Computed values

Task: estimate the r2SCAN+rVV10 result for wurtzite AlN with Zn on 16.7% of the cation sites and Zr on 16.7% of the cation sites ((0001) film at +3% biaxial strain, one quasi-random Al32Zn8Zr8N48 cell, single domain) (remark: not checked against measurements).
Answer: elastic constant C11 282 GPa, elastic constant C12 117 GPa, elastic constant C13 116 GPa, elastic constant C33 205 GPa and elastic constant C44 107 GPa

Q: What does GGA-PBEsol give for HfO2, polar orthorhombic phase (Pca21) ((111)-oriented film, ε = -2% (biaxial), monodomain, x1 along the long cell axis, x3 along P referenced to fluorite) (remark: not checked against measurements)?
A: The elastic constant C11 is 443 GPa, the elastic constant C22 is 416 GPa, the elastic constant C33 is 394 GPa, the elastic constant C23 is 143 GPa, the elastic constant C13 is 143 GPa and the elastic constant C12 is 185 GPa.

Task: estimate the r2SCAN+rVV10 result for polar orthorhombic (Pca21) Hf0.5Zr0.5O2 with Gd on 6.25% of the cation sites and compensating vacancies on 1.56% of the O sites ((111)-oriented film, ε = +3% (biaxial), one Hf15Zr15Gd2O63 special quasirandom structure, monodomain, x1 along the long cell axis, x3 along P referenced to fluorite) (remark: not checked against measurements).
Answer: elastic constant C11 231 GPa, elastic constant C22 339 GPa, elastic constant C33 347 GPa, elastic constant C23 92 GPa, elastic constant C13 52 GPa and elastic constant C12 66 GPa

Q: What does HSE06 give for wurtzite ZnO with Li on 4.17% of the cation sites and Al on 4.17% of the cation sites (stress-free, one quasi-random Zn44Li2Al2O48 cell, single domain) (remark: not checked against measurements)?
A: The elastic constant C11 is 207 GPa, the elastic constant C12 is 114 GPa, the elastic constant C13 is 98 GPa, the elastic constant C33 is 210 GPa and the elastic constant C44 is 43 GPa.

Q: What does LDA give for polar orthorhombic (Pca21) Hf0.5Zr0.5O2 with Ba on 3.12% of the cation sites and compensating vacancies on 1.56% of the O sites ((001)-oriented film, ε = 0% (biaxial), one Zr16Hf15BaO63 special quasirandom structure, monodomain, x1 along the long cell axis, x3 along P referenced to fluorite) (remark: not checked against measurements)?
A: The elastic constant C11 is 393 GPa, the elastic constant C22 is 367 GPa, the elastic constant C33 is 363 GPa, the elastic constant C23 is 123 GPa, the elastic constant C13 is 125 GPa and the elastic constant C12 is 155 GPa.

Q: What does r2SCAN+rVV10 give for wurtzite GaN with Ca on 16.7% of the cation sites and Si on 16.7% of the cation sites ((0001) film at +2% biaxial strain, one quasi-random Ga32Ca8Si8N48 cell, single domain) (remark: not checked against measurements)?
A: The elastic constant C11 is 248 GPa, the elastic constant C12 is 99 GPa, the elastic constant C13 is 94 GPa, the elastic constant C33 is 265 GPa and the elastic constant C44 is 82 GPa.

Task: estimate the r2SCAN+rVV10 result for ZrO2 (polar orthorhombic, No. 29) doped with Sr and Mo on 6.25% and 6.25% of the cation sites respectively (zero external stress, one Zr28Sr2Mo2O64 SQS supercell, one domain, index 1 for the long axis and 3 for the polar axis, pointing along P relative to fluorite) (remark: not checked against measurements).
Answer: elastic constant C11 274 GPa, elastic constant C22 336 GPa, elastic constant C33 331 GPa, elastic constant C23 106 GPa, elastic constant C13 77 GPa and elastic constant C12 100 GPa

Q: What does LDA give for polar orthorhombic ZrO2 with both Si substitution (6.25% of cation sites) and uncompensated O-site vacancies (3.12% of O sites) (zero external stress, one Zr30Si2O62 SQS supercell, one domain, index 1 for the long axis and 3 for the polar axis, pointing along P relative to fluorite) (remark: not checked against measurements)?
A: The elastic constant C11 is 354 GPa, the elastic constant C22 is 377 GPa, the elastic constant C33 is 377 GPa, the elastic constant C23 is 139 GPa, the elastic constant C13 is 127 GPa and the elastic constant C12 is 144 GPa.

Q: What does LDA give for ZnO (wurtzite), Li content 4.17% and Sc content 4.17% of cation sites (single-domain, fully relaxed Zn44Li2Sc2O48 supercell, one special quasi-random structure) (remark: not checked against measurements)?
A: The elastic constant C11 is 209 GPa, the elastic constant C12 is 130 GPa, the elastic constant C13 is 117 GPa, the elastic constant C33 is 215 GPa and the elastic constant C44 is 37 GPa.

Q: What does LDA give for Hf0.5Zr0.5O2 (polar orthorhombic, No. 29) doped with Sc and Ta on 3.12% and 3.12% of the cation sites respectively (zero external stress, one Hf15Zr15ScTaO64 SQS supercell, one domain, index 1 for the long axis and 3 for the polar axis, pointing along P relative to fluorite) (remark: not checked against measurements)?
A: The elastic constant C11 is 415 GPa, the elastic constant C22 is 405 GPa, the elastic constant C33 is 387 GPa, the elastic constant C23 is 136 GPa, the elastic constant C13 is 130 GPa and the elastic constant C12 is 168 GPa.

Q: What does LDA give for Ca/O co-substituted wurtzite Al0.75Sc0.25N (2.08% of cation sites Ca, 2.08% of anion sites O) (single-domain, fully relaxed Al35Sc12CaN47O supercell, one special quasi-random structure) (remark: not checked against measurements)?
A: The elastic constant C11 is 315 GPa, the elastic constant C12 is 154 GPa, the elastic constant C13 is 136 GPa, the elastic constant C33 is 223 GPa and the elastic constant C44 is 99 GPa.

Q: What does r2SCAN+rVV10 give for Y-doped ferroelectric HfO2 (Pca21, 6.25% cation substitution, 1.56% of O sites vacant for charge compensation) with dopants filling adjacent (001) cation planes one after another (zero stress, Hf30Y2O63 supercell, single domain, axis 1 ∥ long axis, axis 3 ∥ P (fluorite reference)) (remark: not checked against measurements)?
A: The elastic constant C11 is 394 GPa, the elastic constant C22 is 400 GPa, the elastic constant C33 is 389 GPa, the elastic constant C23 is 131 GPa, the elastic constant C13 is 118 GPa and the elastic constant C12 is 156 GPa.